Crystal  Space group  Case  Functional  Remark  Result
Mg4NiO5  P63/mmc  temperature: 300  Boltzmann equation in r²SCAN+U  without scattering by spins  average κ_lat (r2SCAN+U, 300 K) 19.0 W m-1 K-1; lowest directional κL at 300 K (r2SCAN+U, phonon BTE) 12.60 W m-1 K-1; lattice thermal conductivity anisotropy κ_max/κ_min at 300 K (r2SCAN+U, BTE) 1.76
MgVO2  R-3m  temperature: 300  Boltzmann equation in r²SCAN+U  without scattering by spins  average κ_lat (r2SCAN+U, 300 K) 37.2 W m-1 K-1; lowest directional κL at 300 K (r2SCAN+U, phonon BTE) 30.71 W m-1 K-1; lattice thermal conductivity anisotropy κ_max/κ_min at 300 K (r2SCAN+U, BTE) 1.32
MgCoCr4O8  F-43m  temperature: 300  Boltzmann equation in r²SCAN+U  without scattering by spins  average κ_lat (r2SCAN+U, 300 K) 49.3 W m-1 K-1; lowest directional κL at 300 K (r2SCAN+U, phonon BTE) 49.33 W m-1 K-1; lattice thermal conductivity anisotropy κ_max/κ_min at 300 K (r2SCAN+U, BTE) 1.00
CuPt2GaO6  C2/m  temperature: 300  Boltzmann equation in r²SCAN+U  -  average κ_lat (r2SCAN+U, 300 K) 38.3 W m-1 K-1; lowest directional κL at 300 K (r2SCAN+U, phonon BTE) 17.26 W m-1 K-1; lattice thermal conductivity anisotropy κ_max/κ_min at 300 K (r2SCAN+U, BTE) 3.02; mean relative phonon linewidth at 300 K (BTE, r2SCAN+U) 0.81 %; relative contribution of phonon coherences to the lattice thermal conductivity at 300 K (BTE, r2SCAN+U) 0.44 %
Cu2HfTa2WO11  C2/c  temperature: 300  Boltzmann equation in r²SCAN+U  -  average κ_lat (r2SCAN+U, 300 K) 2.56 W m-1 K-1; lowest directional κL at 300 K (r2SCAN+U, phonon BTE) 2.16 W m-1 K-1; lattice thermal conductivity anisotropy κ_max/κ_min at 300 K (r2SCAN+U, BTE) 1.48; r2SCAN+U average phonon linewidth-to-frequency ratio at 300 K 2.6 %; relative contribution of phonon coherences to the lattice thermal conductivity at 300 K (BTE, r2SCAN+U) 21.30 %
delafossite AgCoO2  R-3m  temperature: 300  Boltzmann equation in r²SCAN+U  -  average κ_lat (r2SCAN+U, 300 K) 79.0 W m-1 K-1; lowest directional κL at 300 K (r2SCAN+U, phonon BTE) 41.99 W m-1 K-1; lattice thermal conductivity anisotropy κ_max/κ_min at 300 K (r2SCAN+U, BTE) 2.32; mean relative phonon linewidth at 300 K (BTE, r2SCAN+U) 0.40 %; relative contribution of phonon coherences to the lattice thermal conductivity at 300 K (BTE, r2SCAN+U) 0.08 %
delafossite CuRhO2  R-3m  temperature: 300  Boltzmann equation in r²SCAN+U  -  average κ_lat (r2SCAN+U, 300 K) 73.1 W m-1 K-1; lowest directional κL at 300 K (r2SCAN+U, phonon BTE) 68.36 W m-1 K-1; lattice thermal conductivity anisotropy κ_max/κ_min at 300 K (r2SCAN+U, BTE) 1.10; mean relative phonon linewidth at 300 K (BTE, r2SCAN+U) 0.66 %; relative contribution of phonon coherences to the lattice thermal conductivity at 300 K (BTE, r2SCAN+U) 0.09 %
Ca5Mg4V6O24  I4122  temperature: 300  Boltzmann equation in r²SCAN+U  -  average κ_lat (r2SCAN+U, 300 K) 3.12 W m-1 K-1; lowest directional κL at 300 K (r2SCAN+U, phonon BTE) 2.76 W m-1 K-1; lattice thermal conductivity anisotropy κ_max/κ_min at 300 K (r2SCAN+U, BTE) 1.20; r2SCAN+U average phonon linewidth-to-frequency ratio at 300 K 1.9 %; relative contribution of phonon coherences to the lattice thermal conductivity at 300 K (BTE, r2SCAN+U) 28.77 %
Mo2O3 (molybdenum sesquioxide)  R-3c  temperature: 300  Boltzmann equation in r²SCAN+U  without scattering by spins  average κ_lat (r2SCAN+U, 300 K) 30.0 W m-1 K-1; lowest directional κL at 300 K (r2SCAN+U, phonon BTE) 24.43 W m-1 K-1; lattice thermal conductivity anisotropy κ_max/κ_min at 300 K (r2SCAN+U, BTE) 1.68
CuNiO2  C2/m  temperature: 300  Boltzmann equation in r²SCAN+U  without scattering by spins  average κ_lat (r2SCAN+U, 300 K) 29.6 W m-1 K-1; lowest directional κL at 300 K (r2SCAN+U, phonon BTE) 22.49 W m-1 K-1; lattice thermal conductivity anisotropy κ_max/κ_min at 300 K (r2SCAN+U, BTE) 1.52
ZrW3O8  Pm-3m  temperature: 300  Boltzmann equation in r²SCAN+U  without scattering by spins  average κ_lat (r2SCAN+U, 300 K) 23.0 W m-1 K-1; lowest directional κL at 300 K (r2SCAN+U, phonon BTE) 22.97 W m-1 K-1; lattice thermal conductivity anisotropy κ_max/κ_min at 300 K (r2SCAN+U, BTE) 1.00
FeF4  R-3c  temperature: 300  Boltzmann equation in r²SCAN+U  without scattering by spins  average κ_lat (r2SCAN+U, 300 K) 2.23 W m-1 K-1; lowest directional κL at 300 K (r2SCAN+U, phonon BTE) 1.92 W m-1 K-1; lattice thermal conductivity anisotropy κ_max/κ_min at 300 K (r2SCAN+U, BTE) 1.48
Mg3VO4  I4/mmm  temperature: 300  Boltzmann equation in r²SCAN+U  without scattering by spins  average κ_lat (r2SCAN+U, 300 K) 40.4 W m-1 K-1; lowest directional κL at 300 K (r2SCAN+U, phonon BTE) 37.69 W m-1 K-1; lattice thermal conductivity anisotropy κ_max/κ_min at 300 K (r2SCAN+U, BTE) 1.11
WMo3O6  R3  temperature: 300  Boltzmann equation in r²SCAN+U  without scattering by spins  average κ_lat (r2SCAN+U, 300 K) 18.7 W m-1 K-1; lowest directional κL at 300 K (r2SCAN+U, phonon BTE) 14.52 W m-1 K-1; lattice thermal conductivity anisotropy κ_max/κ_min at 300 K (r2SCAN+U, BTE) 1.87
CuBe2AlO4  P-3m1  temperature: 300  Boltzmann equation in r²SCAN+U  -  average κ_lat (r2SCAN+U, 300 K) 86.9 W m-1 K-1; lowest directional κL at 300 K (r2SCAN+U, phonon BTE) 54.95 W m-1 K-1; lattice thermal conductivity anisotropy κ_max/κ_min at 300 K (r2SCAN+U, BTE) 1.87; mean relative phonon linewidth at 300 K (BTE, r2SCAN+U) 0.63 %; relative contribution of phonon coherences to the lattice thermal conductivity at 300 K (BTE, r2SCAN+U) 0.34 %
K3MoO4  P21/c  temperature: 300  Boltzmann equation in r²SCAN+U  without scattering by spins  average κ_lat (r2SCAN+U, 300 K) 0.81 W m-1 K-1; lowest directional κL at 300 K (r2SCAN+U, phonon BTE) 0.65 W m-1 K-1; lattice thermal conductivity anisotropy κ_max/κ_min at 300 K (r2SCAN+U, BTE) 1.47